First-principles data

formula, symmetry, case, functional, remark, result
Ba3In2As3P, C2, -, PET-OMat-S (machine-learned potential), -, atomic volume 32.8 A^3/atom
InGaSTe2, No. 9, -1% equibiaxial strain in (001), HSE, -, calculated band gap Eg 2.11 eV
Zn3PI3, Pm, -1.2% uniaxial strain along [100], r²SCAN, -, atomic volume 29.8 A^3/atom
Na2MgHgF6, No. 146, -, GGA-PBEsol, -, static k value 6.9
Sr2SI2, No. 166, -, optB86b-vdW, -, minimum optical phonon frequency ω_min at the Γ point (imaginary modes negative) 47.01 1/cm
Ba3PbTa2O9, No. 164, -, MN15, -, calculated band gap Eg 5.25 eV
SC16 gallium arsenide, No. 205, -, PET-MAD-S 1.6+D3(BJ) (machine-learned potential), -, minimum optical phonon frequency ω_min at the Γ point (imaginary modes negative) 72.44 1/cm
W2NbIr, No. 131, -, GGA-PBEsol, -, bulk modulus 303 GPa
chalcopyrite ZnSnAs2, I-42d, at 2 GPa, MACE-MPA-0 (machine-learned potential), without LO-TO splitting, maximum zone-center phonon frequency (no LO-TO splitting) 246 1/cm
Li2ZrGeN2O2, Pmm2, -, sX-LDA, -, calculated band gap Eg 1.61 eV
SrNi2Si2, No. 139, -2.4% equibiaxial strain in (001), MACE-MPA-0 (machine-learned potential), -, strain-induced change in total energy 8.289 meV/atom; average in-plane stress (σxx + σyy)/2 (tensile > 0) -3.255 GPa
HfTiNi3W, No. 160, -, GGA-PBEsol, -, DOS within ~0.4 eV of EF 1.167 states/eV per atom; polycrystalline shear modulus in the Voigt-Reuss-Hill approximation 78.49 GPa; polycrystalline Young's modulus (Hill) 208.5 GPa; frequency of the highest optical mode at Γ in the computed cell 343.3 1/cm; mixing energy relative to HfTiNi4 and HfTiW4 in the F-43m structure 103.8 meV/atom; Poisson's ratio (Voigt–Reuss–Hill average) 0.328
NaCuAl2O4, No. 166, 1:1 superlattice, r²SCAN, -, density 4.573 g/cm3; avg. NN distance rNN 2.020 angstrom; cell length a 2.835 angstrom; c-axis length 32.02 angstrom; mean bond length at the Na site for 6-fold coordination 2.315 angstrom; mean bond length at the Cu site for 6-fold coordination 2.365 angstrom
LuIn6GaN8, No. 156, -, HISS, -, calculated band gap Eg 1.76 eV
Na2InRhCl6, No. 146, -, r²SCAN, -, minimum optical phonon frequency ω_min at the Γ point (imaginary modes negative) 72.72 1/cm
BaZnGa2Al, I-4m2, -, GGA-PBEsol, -, atomic volume 21.4 A^3/atom
MnZnP2O7, No. 5, -, GGA-PBEsol, -, electron effective mass 0.87 m_e
YPtPdIn, No. 216, -, BEEF-vdW, -, enthalpy of formation -0.89 eV/atom
InGeSbI6, No. 149, -, SevenNet-0 (machine-learned potential), -, minimum optical phonon frequency ω_min at the Γ point (imaginary modes negative) 16.15 1/cm
K2MgTiTe4, I-42m, -, GGA-PBEsol, -, elastic modulus C13 11.31 GPa; elastic modulus C33 52.43 GPa; elastic modulus C44 10.26 GPa; Poisson's ratio (Voigt–Reuss–Hill average) 0.277; polycrystalline longitudinal sound velocity 2.845 km/s; S-wave velocity of the polycrystalline material 1.580 km/s
Cr2FeAl, Pmmm, -, PBEsol+DMFT, -, calculated band gap Eg 0.00 eV
Ge2S3Te, No. 156, -, DFT-LDA, -, DOS within ~0.2 eV of EF 0.388 states/eV per atom
Sr6GeO8, No. 225, -, WC, doubtful: it includes the strain energy of another functional's geometry, enthalpy of formation -2.59 eV/atom
Pt2Mo-type MoNi2, -, -, r²SCAN, -, DOS within ~0.2 eV of EF 0.675 states/eV per atom; ⟨vF⟩ 4.007 10⁵ m/s